DFT results

* orthorhombic AlInPSb [Pmm2, orthorhombic], neutral Al on the In site (AlIn), 32-atom supercell, elemental reference states: r2SCAN defect formation energy -0.33 eV
* tetragonal HfCo2Si2 [I4/mmm, tetragonal], neutral H in an interstitial position (H(i)), 25-atom supercell, elemental reference states: PBEsol defect formation energy 0.50 eV
* orthorhombic Nb2AsP [Imm2, orthorhombic], neutral P on the As site (PAs), +2% biaxial strain in the (001) plane ({001} in the parent tetragonal cell), 36-atom supercell, referenced to the pure elements: SevenNet-0 (machine-learned potential) defect formation energy -0.60 eV
* orthorhombic GaInPSb [P2221, orthorhombic], neutral P vacancy (VP), 32-atom supercell, elemental reference states: PBEsol (remark: doubtful: it includes the strain energy of another functional's geometry) defect formation energy 2.02 eV